Computed values

hydroxylated α-Al2O3(0001), with 15.3 bridging OH per nm², band of the bend of OH bonded to two Al and Mo (mixed with the bend of OH bonded to two Al; the 4th highest in wavenumber of 4 such; one mode per cell) at the reacting site after the step O-H* + MoOCl4 → O-MoOCl3* + HCl, 1.4 nm² cell by r2SCAN+rVV10 (remark: the product may have lower forms; less sure, as it couples to atoms that were held) → contribution of the assigned motion to the band 41 %
Na/β-Mo$_2$N(001) (single adatom, clean surface) by transition-state theory on r2SCAN+rVV10 with rev-vdW-DF2's prefactor (remark: this method missed its lab check on barriers; the slab's magnetism may be an artefact; only a scale, as the barrier is under 3 kT) → rate constant k$_{hop}$(400 °C) per path, easiest direction 1.9e+11 s⁻¹
amorphous indium gallium zinc oxide with an atomic ratio of In:Ga:Zn = 2:3:1, Ga atom (bonded to 4 O; 3.55 Å from the defect) at an O vacancy with one H 6.0 Å away (charge -1; as H on metal; the missing O was bonded to 1 In and 2 Ga; the metals nearest to the vacant site are In at 2.0 Å, Zn at 2.3 Å, Ga at 2.5 Å, Ga at 3.0 Å and In at 3.1 Å) by r²SCAN (remark: not checked against measurements; a learned potential made the glass; it may ionize in a larger cell; metals trap two of the electrons, and in HSE06 such forms are almost never as stable as charge +1; without the cell's charged background, about 0.2 eV higher per unit of positive charge; with the core hole its sign may differ) → initial-state Ga 1s binding energy relative to the average for gallium in the defect-free film -0.14 eV, initial-state Ga 1s core-level binding energy shift relative to the same atom in the defect-free structure -0.42 eV
SiO$_2$(101) (α-cristobalite, 4.9 single silanols/nm²), band of the O-H stretch of OH bonded to Al (2 modes per cell) at the reacting site before the step Al-O-H* + HfCl4 → Al-O-HfCl3* + HCl (earlier: AlMe3 monomer binds at O-H and loses Me as CH4, then H2O replaces the grafted group's Me with OH, releasing CH4 (twice)), lateral cell size 1.6 nm² by rev-vdW-DF2 → mean bond distance of the stretching bonds 0.967 Å
CH$_3$OH* dissociation to CH$_3$O* + H* on CO/Mo(110) with 7.1 CO species/nm², simulation cell of 1.12 nm² in the surface plane by rev-vdW-DF2 (remark: this method missed its lab check on clean surfaces' barriers; the barrier may be too high, as the path starts above the reactants' lowest state; any barrier to entering the layer is left out) → transition-state energy relative to the gas-phase reactant -0.61 eV
the reaction RuCl* → Ru* + Cl* on Ru/Si-terminated CsCl-type RuSi(110) precovered with 14.4 Si per nm², 0.97 nm² cell by RPBE//rev-vdW-DF2 (remark: this method puts whole depositions too far uphill; an adsorbed state may be short-lived; the surface itself rearranges) → reaction energy relative to isolated adsorbed species, without coadsorbate interactions -0.41 eV
rutile TiO$_2$ supercell (16 formula units) with 1 Lu and 1 Ta substituting for Ti atoms, Cm symmetry, lowest in energy of the configurations tested, zero-stress cell, axes as in ideal rutile (a ≤ b), single domain at constant strain and 0 K by DFT-LDA (remark: the same calculation in r2SCAN+rVV10 missed its lab check; the rutile cell can't hold a distortion that may lower it; functionals disagree on how polar it is; the cell is polar, so this may be a frozen ferroelectric's response; undoped rutile TiO2 comes out much too soft) → effective dielectric constant along the b axis over a ±1 MV/cm field range 178, polarization change ΔP along b under a field of 1 MV/cm applied in the stiffer sense 15.54 μC/cm2, energy-storage density W at E = 1 MV/cm (E ∥ b, stiffer polarity) 6.69 J/cm³, induced dipole moment per unit volume at 1 MV/cm along the dielectrically softer sense of b 15.89 μC/cm2, stored energy density at 1 MV/cm along the b axis for the softer field polarity 6.88 J/cm³
the transition state of the gas-phase protolysis TiCl4 + HBr → TiBrCl3 + HCl, singlet path by ωB97X-D3(BJ) → H···Cl separation in the nascent bond 1.53 Å, H–Cl Mayer bond order (forming bond) 0.47